amorphous Sn₁₃Ge₅Sb₆Se₇₆ was studied in r2SCAN with HSE06's shift (remark: a learned potential made the glass; this method failed a lab check: Tauc gap, between like materials), where its calculated Tauc optical gap equals 1.26 eV.
Within r2SCAN with HSE06's shift, amorphous Si₀.₇Sr₀.₃O₀.₄₂N₀.₈₅₃ (remark: a learned potential made the glass) is found to have a calculated Tauc optical gap of 4.15 eV and a refractive index at 633 nm of 1.890.
amorphous Fe₈₁Al₅B₁₄ was studied in r2SCAN meta-GGA (remark: a learned potential made the glass), where its gravimetric density equals 7.177 g/cc, its mean coordination number equals 12.2 and its mean bond length equals 2.509 Å.
Within r2SCAN with HSE06's shift, amorphous Al₀.₄₃B₀.₃₁Si₀.₁₈Ba₀.₀₈O₀.₈₇₄N₀.₄₅ (remark: a learned potential made the glass) is found to have a calculated Tauc optical gap of 4.96 eV and a refractive index at 633 nm of 1.754.
Within r2SCAN with HSE06's shift, amorphous Ge₁₆As₂₆Se₅₈ (remark: a learned potential made the glass) is found to have a refractive index at 1550 nm of 2.705.
Within r2SCAN with HSE06's shift, amorphous 79.5HfO₂·17.5Ta₂O₅·3Al₂O₃ (remark: a learned potential made the glass) is found to have a calculated Tauc optical gap of 4.94 eV and a refractive index at 633 nm of 2.100.
Within r2SCAN with HSE06's shift, amorphous 61HfO₂·24ZrO₂·15SiO₂ (remark: a learned potential made the glass) is found to have a calculated Tauc optical gap of 5.42 eV and a refractive index at 633 nm of 2.051.
amorphous La₀.₆₄Hf₀.₁₆Al₀.₁₂Si₀.₀₈O₁.₃₆₇N₀.₁₆₉ was studied in r2SCAN meta-GGA (remark: a learned potential made the glass), where its static dielectric constant equals 22.2.